formula & symmetry & system & method & remark & result \\
\hline
SnZr$_{2}$S$_{3}$Se$_{3}$ & P3m1, no. 156 & - & HSE06+D3(BJ) & - & elastic constant C$_{33}$ 51.93 GPa; elastic constant C$_{44}$ 15.22 GPa; Hill-averaged Poisson ratio 0.224 \\
Na$_{2}$LiRhH$_{6}$ & P$\bar{3}$m1, no. 164 & -0.8% equibiaxial strain in (0001) & DFT-r2SCAN & - & strain-induced change in total energy 0.305 meV/atom; average in-plane normal stress (+ tensile, − compressive) -0.523 GPa \\
TiVPd2Si4 & P4/mmm & - & DFT-r2SCAN & without LO-TO splitting & maximum zone-center phonon frequency (no LO-TO splitting) 348 cm^-1 \\
SrCaNBr & R$\bar{3}$m, no. 166 & in the SrCaNI lattice & DFT (LDA) & without LO-TO splitting & maximum zone-center phonon frequency (no LO-TO splitting) 452 cm^-1 \\
Ti$_{4}$CuAlN$_{2}$ & P$\bar{6}$m2, no. 187 & - & rev-vdW-DF2 & - & density of states within about 0.2 eV of the Fermi energy 0.610 states/eV per atom \\
TaNb2Au6 & R-3m & at 6 GPa & DFT-PBEsol & - & V/N 16.4 Å³/atom \\
CaCu2GaGe & I4mm & - & PET-OMat-S (machine-learned potential) & without LO-TO splitting & maximum zone-center phonon frequency (no LO-TO splitting) 212 cm^-1 \\
Mn$_{2}$FeZn & P4/mmm, no. 123 & - & DFT-r2SCAN & doubtful: the cell isn't fully relaxed & density of states within about 0.2 eV of the Fermi energy 0.696 states/eV per atom; average band velocity magnitude at E$_{F}$ 3.490 10⁵ m/s; near-E$_{F}$ spin polarization -45.27 %; maximum spin magnetic moment on a single atom 3.436 μ_B \\